DFT results

According to DFT (r2SCAN), LaLuPt2 [Cmcm] has a cell volume per atom of 22.4 Å3/atom.

According to r²SCAN+rVV10, I3OW [P42/mnm] has a cell volume per atom of 29.3 Å3/atom.